[r2SCAN+rVV10] rs-AlN with 16.7 cation% Ca and 16.7 cation% Si, stress-free, one quasi-random Al32Ca8Si8N48 cell: average Bader charge per Al atom = 2.51 e, average Bader charge per Si atom = 3.11 e, average Bader charge per Ca atom = 1.42 e, average Bader charge per N atom = -2.43 e
[r2SCAN+rVV10] wurtzite Al0.67Sc0.33N with B on 8.33% of the cation sites, (0001) film at +1% biaxial strain, one quasi-random Al28Sc16B4N48 cell: average Bader charge per Al atom = 2.49 e, average Bader charge per Sc atom = 1.89 e, average Bader charge per B atom = 2.24 e, average Bader charge per N atom = -2.27 e
[r2SCAN+rVV10] wurtzite AlN co-doped with Zn (8.33% of cation sites) and Ti (8.33% of cation sites), (0001) film at 0% biaxial strain, one quasi-random Al40Zn4Ti4N48 cell: average Bader charge per Al atom = 2.50 e, average Bader charge per Zn atom = 1.10 e, average Bader charge per Ti atom = 2.05 e, average Bader charge per N atom = -2.35 e
[r2SCAN+rVV10] B3-type Al₀.₆₇Sc₀.₃₃N with In at 12.5% cation-site occupancy, stress-free, one quasi-random Al26Sc16In6N48 cell: average Bader charge per Al atom = 2.48 e, average Bader charge per Sc atom = 1.87 e, average Bader charge per In atom = 1.48 e, average Bader charge per N atom = -2.15 e
[r2SCAN+rVV10] zinc blende Al0.75Sc0.25N with Lu on 2.08% of the cation sites, stress-free, one quasi-random Al35Sc12LuN48 cell: average Bader charge per Al atom = 2.48 e, average Bader charge per Sc atom = 1.86 e, average Bader charge per Lu atom = 1.88 e, average Bader charge per N atom = -2.32 e
[r2SCAN+rVV10] cubic zinc-blende AlN with 8.33% of the cations substituted by Zn and 8.33% by Zr, stress-free, one quasi-random Al40Zn4Zr4N48 cell: average Bader charge per Al atom = 2.49 e, average Bader charge per Zr atom = 2.26 e, average Bader charge per Zn atom = 1.06 e, average Bader charge per N atom = -2.35 e
[r2SCAN+rVV10] wurtzite Al₀.₈₃Sc₀.₁₇N alloyed with Lu at 2.08% of the cation sites, stress-free, one quasi-random Al39Sc8LuN48 cell: average Bader charge per Al atom = 2.50 e, average Bader charge per Lu atom = 1.91 e, average Bader charge per Sc atom = 1.88 e, average Bader charge per N atom = -2.38 e
[r2SCAN+rVV10] AlN:B (layered hexagonal, planarity enforced, 8.33% of cation sites, adjacent (0001) planes filled sequentially), stress-free, Al44B4N48 cell: average Bader charge per Al atom = 2.52 e, average Bader charge per B atom = 2.22 e, average Bader charge per N atom = -2.50 e
[r2SCAN+rVV10] zinc blende AlN with Ca on 16.7% of the cation sites and Zr on 16.7% of the cation sites, stress-free, one quasi-random Al32Ca8Zr8N48 cell: average Bader charge per Al atom = 2.48 e, average Bader charge per Zr atom = 2.25 e, average Bader charge per Ca atom = 1.43 e, average Bader charge per N atom = -2.27 e
[r2SCAN+rVV10] B3-type AlN with Sb at 16.7% cation-site occupancy, stress-free, one quasi-random Al40Sb8N48 cell: average Bader charge per Al atom = 2.49 e, average Bader charge per Sb atom = 1.46 e, average Bader charge per N atom = -2.31 e
[r2SCAN+rVV10] rock-salt Al₀.₆₇Sc₀.₃₃N doped with 4.17 at.% La (cation basis), stress-free, one quasi-random Al30Sc16La2N48 cell: average Bader charge per Al atom = 2.51 e, average Bader charge per Sc atom = 1.90 e, average Bader charge per La atom = 1.75 e, average Bader charge per N atom = -2.27 e
[r2SCAN+rVV10] wurtzite Al₀.₈₃Sc₀.₁₇N alloyed with Gd at 16.7% of the cation sites, stress-free, one quasi-random Al32Sc8Gd8N48 cell: average Bader charge per Al atom = 2.48 e, average Bader charge per Gd atom = 1.85 e, average Bader charge per Sc atom = 1.89 e, average Bader charge per N atom = -2.28 e
[r2SCAN+rVV10] wurtzite AlN co-doped with Ca (8.33% of cation sites) and Zr (8.33% of cation sites), (0001) film at -2% biaxial strain, one quasi-random Al40Ca4Zr4N48 cell: average Bader charge per Al atom = 2.49 e, average Bader charge per Ca atom = 1.42 e, average Bader charge per Zr atom = 2.29 e, average Bader charge per N atom = -2.39 e
[r2SCAN+rVV10] rock-salt Al₀.₈₃Sc₀.₁₇N doped with 2.08 at.% Y (cation basis), stress-free, one quasi-random Al39Sc8YN48 cell: average Bader charge per Al atom = 2.53 e, average Bader charge per Sc atom = 1.89 e, average Bader charge per Y atom = 1.96 e, average Bader charge per N atom = -2.41 e
[r2SCAN+rVV10] polar orthorhombic (space group No. 29) Hf₀.₅Zr₀.₅O₂ co-substituted with Al (12.5% of cation sites) and Ge (6.25% of cation sites) plus compensating O-site vacancies (3.12% of O sites), stress-free, one quasi-random Hf13Zr13Al4Ge2O62 cell (remark: the polar phase is strongly distorted): average Bader charge per Al atom = 2.59 e, average Bader charge per Hf atom = 2.71 e, average Bader charge per Zr atom = 2.69 e, average Bader charge per Ge atom = 2.52 e, average Bader charge per O atom = -1.38 e
[r2SCAN+rVV10] wurtzite Al₀.₇₅Sc₀.₂₅N alloyed with B at 8.33% of the cation sites, (0001) film at -1% biaxial strain, one quasi-random Al32Sc12B4N48 cell: average Bader charge per Al atom = 2.50 e, average Bader charge per B atom = 2.25 e, average Bader charge per Sc atom = 1.88 e, average Bader charge per N atom = -2.32 e
[r2SCAN+rVV10] rock salt AlN with Nd on 8.33% of the cation sites, stress-free, one quasi-random Al44Nd4N48 cell: average Bader charge per Al atom = 2.52 e, average Bader charge per Nd atom = 1.87 e, average Bader charge per N atom = -2.47 e
[r2SCAN+rVV10] tetragonal ZrO₂ (P42/nmc) whose cation sites are 12.5% Al and 6.25% Ti and whose O sites are 3.12% vacant for charge compensation, stress-free, one quasi-random Zr26Al4Ti2O62 cell: average Bader charge per Al atom = 2.59 e, average Bader charge per Zr atom = 2.69 e, average Bader charge per Ti atom = 2.32 e, average Bader charge per O atom = -1.37 e
[r2SCAN+rVV10] wurtzite AlN co-doped with Sr (12.5% of cation sites) and Zr (12.5% of cation sites), stress-free, one quasi-random Al36Sr6Zr6N48 cell: average Bader charge per Al atom = 2.48 e, average Bader charge per Zr atom = 2.27 e, average Bader charge per Sr atom = 1.41 e, average Bader charge per N atom = -2.32 e
[r2SCAN+rVV10] wurtzite AlN alloyed with La at 16.7% of the cation sites, (0001) film at 0% biaxial strain, one quasi-random Al40La8N48 cell: average Bader charge per Al atom = 2.48 e, average Bader charge per La atom = 1.81 e, average Bader charge per N atom = -2.37 e
[r2SCAN+rVV10] column-ordered La-substituted AlN (8.33% of cations, whole columns along c) in the layered hexagonal structure with the buckling fixed at zero, stress-free, Al44La4N48 cell: average Bader charge per Al atom = 2.52 e, average Bader charge per La atom = 1.79 e, average Bader charge per N atom = -2.46 e
[r2SCAN+rVV10] O-doped zinc-blende Al₀.₇₅Sc₀.₂₅N with 6.25% anion substitution and compensating cation vacancies on 2.08% of cation sites, stress-free, one quasi-random Al35Sc12N45O3 cell: average Bader charge per Al atom = 2.49 e, average Bader charge per Sc atom = 1.88 e, average Bader charge per N atom = -2.32 e, average Bader charge per O atom = -1.68 e
[r2SCAN+rVV10] Pca2₁ HfO₂ with 6.25% Al on cation sites, compensated by vacancies on 1.56% of O sites, clamped to the polar phase's (001) plane at -2% biaxial strain, in its own lowest orientation, one quasi-random Hf30Al2O63 cell: average Bader charge per Al atom = 2.59 e, average Bader charge per Hf atom = 2.73 e, average Bader charge per O atom = -1.38 e
[r2SCAN+rVV10] wurtzite AlN co-doped with Mg (8.33% of cation sites) and V (4.17% of cation sites), stress-free, one quasi-random Al42Mg4V2N48 cell: average Bader charge per Al atom = 2.50 e, average Bader charge per Mg atom = 1.69 e, average Bader charge per V atom = 2.01 e, average Bader charge per N atom = -2.41 e
[r2SCAN+rVV10] wurtzite polymorph of Al₀.₇₅Sc₀.₂₅N with As substituting for 4.17 of every 100 anions, stress-free, one quasi-random Al36Sc12N46As2 cell: average Bader charge per Al atom = 2.49 e, average Bader charge per Sc atom = 1.88 e, average Bader charge per N atom = -2.34 e, average Bader charge per As atom = -2.11 e
[r2SCAN+rVV10] wurtzite Al₀.₆₇Sc₀.₃₃N alloyed with Y at 12.5% of the cation sites, stress-free, one quasi-random Al26Sc16Y6N48 cell: average Bader charge per Al atom = 2.49 e, average Bader charge per Sc atom = 1.88 e, average Bader charge per Y atom = 1.97 e, average Bader charge per N atom = -2.22 e
[r2SCAN+rVV10] wurtzite Al₀.₆₇Sc₀.₃₃N alloyed with Lu at 4.17% of the cation sites, stress-free, one quasi-random Al30Sc16Lu2N48 cell: average Bader charge per Al atom = 2.49 e, average Bader charge per Sc atom = 1.88 e, average Bader charge per Lu atom = 1.93 e, average Bader charge per N atom = -2.26 e
[r²SCAN] a random wurtzite Al0.833Sc0.167N alloy: average net Bader charge of Al = 2.50 e, average net Bader charge of Sc = 1.89 e, average net Bader charge of N = -2.39 e
[r2SCAN+rVV10] AlN in the flat-layer P6_3/mmc-type hexagonal structure (planarity imposed), 33.3% of cation sites occupied by In, clamped to the wurtzite phase's (0001) plane at +1% biaxial strain, one quasi-random Al32In16N48 cell: average Bader charge per Al atom = 2.51 e, average Bader charge per In atom = 1.62 e, average Bader charge per N atom = -2.21 e
[r2SCAN+rVV10] rs-Al₀.₇₅Sc₀.₂₅N doped with 18.8 cat.% Zn and compensated by V_N on 6.25% of the N sites, stress-free, one quasi-random Al27Sc12Zn9N45 cell: average Bader charge per Al atom = 2.51 e, average Bader charge per Sc atom = 1.89 e, average Bader charge per Zn atom = 1.08 e, average Bader charge per N atom = -2.23 e
[r2SCAN+rVV10] B3-type Al₀.₈₃Sc₀.₁₇N with Y at 16.7% cation-site occupancy, stress-free, one quasi-random Al32Sc8Y8N48 cell: average Bader charge per Al atom = 2.48 e, average Bader charge per Sc atom = 1.85 e, average Bader charge per Y atom = 1.94 e, average Bader charge per N atom = -2.28 e
[r2SCAN+rVV10] wurtzite AlN with Hf on 6.25% of the cation sites and compensating vacancies on 2.08% of the cation sites, (0001) film at -3% biaxial strain, one quasi-random Al44Hf3N48 cell: average Bader charge per Al atom = 2.50 e, average Bader charge per Hf atom = 2.32 e, average Bader charge per N atom = -2.44 e